Calculations on Al1 Cd1 Na1 S1 Se3 Zn1 (P1, No. 1) with r²SCAN+D4 (remark: doubtful: it includes the strain energy of another functional's geometry) yield an energy of mixing from NaCd2AlSe3S and NaZn2AlSe3S in the Cm structure of -4.731 meV/atom.